DFT results

Task: estimate the mTASK result for InAlO3 (R3c, No. 161) (under biaxial strain of -3% in the (10-10) plane, other dimensions fixed).
Answer: theoretical bandgap 4.30 eV

Task: estimate the HSE06@PBE result for LiHTe (Pmc2_1, No. 26) (+2.25% (100) biaxial strain).
Answer: theoretical bandgap 2.75 eV

Task: estimate the rev-vdW-DF2 result for In3GaSe4 (R3m) (+1% biaxial strain in the (0001) plane).
Answer: mean atomic volume 28.9 Å3/atom

Q: What does SevenNet-0 (machine-learned potential) give for Ba3SiO (Pm-3m)?
A: The formation energy per atom is -1.21 eV atom⁻¹.